First-principles data

| Formula | Space group | System | Functional | Calculated smallest direct gap [eV] |
|---|---|---|---|---|
| RbNaLi2Se2 | P4mm | on the lattice of RbNaLi2S2 | TASK | 4.714 |
| Ag3In2GaTe6 | C2 | - | hybrid DFT (HSE06) | 0.644 |